Calculated properties

* Ca4N2ClI (space group P-6m2), at 2 GPa: MACE-MPA-0+D3(BJ) (machine-learned potential) (remark: without LO-TO splitting) highest phonon wavenumber at q = 0 (without LO–TO splitting) 442 cm^-1
* AlB2-type ZrB2 (space group P6/mmm), +2.25% shear strain between [11-20] and [1-100]: SOGGA theoretical bandgap 0.00 eV
* MgSnS3 (space group R-3): LDA CBM effective mass 0.15 m_0
* V<sub>6</sub>PtSi (space group Pm-3, No. 200): PBEsol Hill shear modulus 109.0 GPa, aggregate Young's modulus Y (VRH) 281.6 GPa, elastic tensor component C<sub>11</sub> 392.4 GPa, elastic tensor component C<sub>12</sub> 141.4 GPa, elastic tensor component C<sub>44</sub> 99.22 GPa, ν<sub>VRH</sub> 0.291
* TiZrSSe<sub>3</sub> (space group P3m1, No. 156): rVV10 electronic DOS in a window of about ±0.2 eV centered on the Fermi energy 0.182 states/eV per atom, Hill shear modulus 23.10 GPa, aggregate Young's modulus Y (VRH) 57.33 GPa, elastic tensor component C<sub>11</sub> 111.2 GPa, elastic tensor component C<sub>12</sub> 26.29 GPa, elastic tensor component C<sub>13</sub> 12.78 GPa
* CaH4O2Br2 (space group C2/m): B3LYP (remark: without LO-TO splitting) highest phonon wavenumber at q = 0 (without LO–TO splitting) 3647 cm^-1
* AuAg2Zn (space group I4/mmm), on the lattice of AuCu2Zn: PBEsol electronic DOS in a window of about ±0.2 eV centered on the Fermi energy 0.249 states/eV per atom, mean carrier speed at the Fermi energy 13.08 10⁵ m/s, direction-averaged Drude plasma frequency 9.326 eV, basal-plane Drude plasma energy ħω_p 9.136 eV, Drude plasma frequency for light polarized along c 9.695 eV, directionally averaged resistivity–mean free path product 7.600 10⁻¹⁶ Ω m²
* BP (space group R-3m, No. 166): WC relative energy vs. the sphalerite-type polymorph 105.3 meV atom⁻¹
* CaAgTeI (space group R-3m, No. 166): HSE06+D3 theoretical minimum vertical band gap 2.797 eV
* Hf<sub>2</sub>TiSiC<sub>4</sub> (space group P3m1, No. 156): r2SCAN hole effective mass (harmonic mean over directions) 3.031 m_0
* TiTa<sub>2</sub>CN<sub>2</sub> (space group P3m1, No. 156): mBEEF electronic DOS in a window of about ±0.2 eV centered on the Fermi energy 0.439 states/eV per atom, spin polarization near the Fermi level 20.44 %, maximum local spin moment 0.537 μB
* Ru<sub>2</sub>Pt<sub>3</sub>Ag (space group P4/mmm, No. 123), fixed Ru<sub>2</sub>Ni<sub>3</sub>Ag cell: HSE06 frequency of the lowest Γ-point optical mode (negative values denote imaginary frequencies) 97.94 cm^-1